First-principles data

Task: estimate the vdW-DF2 result for Mg10Si3O14(OH)4 in Pnn2.
Answer: formation enthalpy -2.72 eV/atom
In experiments on Mg10Si3O14(OH)4 (superhydrous B, Pnnm), the formation enthalpy is -9328 kJ/mol, or -2.762 eV/atom (298 K, drop-solution calorimetry).

Q: What does r2SCAN meta-GGA give for layered LiVO2 in R-3m?
A: The formation enthalpy is -2.57 eV/atom.